Computed values

Q: What does isotropic Eliashberg theory in PBEsol give for LiGa2 (P63/mmc)?
A: The superconducting temperature by isotropic Eliashberg theory is 3.3 K.

Q: What does r2SCAN give for Na3Sm2(BO3)3 (Ima2) (remark: 4f moments left out)?
A: The net magnetic moment is 0.00 μB/atom.

Q: What does perturbation theory (r²SCAN) give for La2SbH3 (P-3m1) (temperature: 300, bands: hse06, carriers: holes, doping: 19)?
A: The electronic permittivity, as AMSET was given it is 11.3.

Q: What does PBEsol give for Sc2CoIn (P4/mmm)?
A: The density is 6.01 g/cm³ and the states at Fermi level is 0.46 per eV per atom.

Q: What does PBEsol give for SrPd2Tl2 (I4/mmm) (wavelength: 633, thickness: 10)?
A: The chroma C* is 24, the share of sunlight that a flat surface absorbs is 36 %, the share of daylight that a film 10 nm thick passes is 48 % and the width of the hyperbolic range of photon energy is 0.00 eV.

Task: estimate the r2SCAN result for BaAg2CuTe3 (P21/m).
Answer: net magnetic moment 0.00 μB/atom

Q: What does r2SCAN give for NaMgHg2 (P4/mmm)?
A: The formation energy is -0.23 eV/atom.

Task: estimate the HSE06 result for antifluorite Rb2O (Fm-3m).
Answer: calculated band gap 2.78 eV

Task: estimate the r²SCAN, with a core hole result for Rh2SiP2 (P63/mmc) (element: Rh).
Answer: mean Rh 3d5/2 binding energy with a core hole 307.77 eV and range of the Rh 3d5/2 binding energies over the sites 0.00 eV

Q: What does r2SCAN give for Li2TlBi3F16 (P2)?
A: The volume is 13.6 Å³/atom.

Task: estimate the r2SCAN result for Ca2Au2Pb (P4/mbm).
Answer: share of sunlight that a flat surface absorbs 33 %, plasmonic quality −ε1/ε2 at 300 nm 0.25, reflectance at 300 nm 41 %, transmittance of daylight through a film 10 nm thick 26 % and contrast of the reflectance between polarisations at 300 nm 7 points

Q: What does r2SCAN give for Pd6SbTe2 (I4mm)?
A: The density is 9.76 g/cm³, the energy above competing phases is 42 meV/atom, the cohesive energy is 3.89 eV/atom and the states at Fermi level is 0.45 per eV per atom.

Task: estimate the G0W0 with spin-orbit coupling result for RbInTe2 (I4/mcm).
Answer: calculated band gap 2.10 eV

Task: estimate the r²SCAN, for the best-conducting or the mean polarisation result for NaMo2S4 (C2/m).
Answer: photon energy at which transitions between bands give an ε2 of 1 for the best-conducting or the mean polarisation 0.67 eV and energy of the lowest plasmon for the best-conducting or the mean polarisation 0.62 eV

Task: estimate the r²SCAN+D4, averaged at 300 K result for WMo2S6 (Cm).
Answer: mean hole mass 0.81 mₑ

Task: estimate the r2SCAN result for CdIn2Se4 (I-42m).
Answer: mean electron effective mass 0.16 m_e
Measurements on CdIn2Se4 (phase not stated) find an electron mass of 0.15 m_e (approximate, nearly independent of composition across the CdIn2Se4-CdIn2Te4 alloys, thermoelectric power).